InBi [P4/nmm], (101) surface, 6.9 Å film by SevenNet-l3i5 (machine-learned potential) → E_surf 0.2 J/m2
As2GdNi4(100) surface [P42/mnm, no. 136], thickness t = 10.8 Å by SevenNet-l3i5 (machine-learned potential) → E_surf 1.2 J/m2
Al2GaP2Sb(010) surface [Cm, no. 8], thickness t = 10.0 Å by HSE12s+SOC (remark: doubtful: it includes the strain energy of another functional's geometry) → E_surf 0.7 J/m2
As2LaPt2Sr(11-20) surface [P-3m1, no. 164], thickness t = 8.6 Å by HSE06 hybrid DFT (remark: doubtful: it includes the strain energy of another functional's geometry) → E_surf 1.1 J/m2
AgInBi [Immm], (100) surface, 6.2 Å film by DFT (PBEsol) → E_surf 0.7 J/m2
Co2P2O7 [P21/c], (010) surface, 4.8 Å film by MACE-MPA-0 (machine-learned potential) (remark: not the ground state) → E_surf 0.5 J/m2
Cr4Mo3(110) surface [I4/mmm, no. 139], thickness t = 10.5 Å by DFT-LDA (remark: doubtful: it includes the strain energy of another functional's geometry) → E_surf 3.3 J/m2
BaCu2HfSe4(001) surface [I222, no. 23], thickness t = 12.7 Å by r2SCAN+SOC (remark: doubtful: it includes the strain energy of another functional's geometry) → E_surf 0.2 J/m2
CuIr2Sc3(100) surface [Cmmm, no. 65], thickness t = 9.1 Å by r2SCAN meta-GGA → E_surf 1.6 J/m2
AlNZr6(11-20) surface [R-3, no. 148], thickness t = 8.4 Å by r2SCAN meta-GGA → E_surf 1.9 J/m2
Ca2CdSb2(100) surface [Cmc21, no. 36], thickness t = 9.2 Å by r2SCAN+SOC (remark: doubtful: it includes the strain energy of another functional's geometry) → E_surf 0.8 J/m2
Mo4TaW4(100) surface [I4/mmm, no. 139], thickness t = 9.5 Å by HSE12s (remark: doubtful: it includes the strain energy of another functional's geometry) → E_surf 4.1 J/m2
Mo3TaTi2(11-20) surface [P3m1, no. 156], thickness t = 9.1 Å by DFT (PBEsol) → E_surf 2.6 J/m2
Bi2OSc4(100) surface [I4/mmm, no. 139], thickness t = 10.7 Å by DFT (PBEsol) → E_surf 1.0 J/m2
Pu2Pt [Pnma], (001) surface, 4.6 Å film by MACE-MPA-0 (machine-learned potential) → E_surf 0.8 J/m2
Ge2Ru3Ta(101) surface [P4/mmm, no. 123], thickness t = 11.4 Å by r2SCAN meta-GGA → E_surf 1.9 J/m2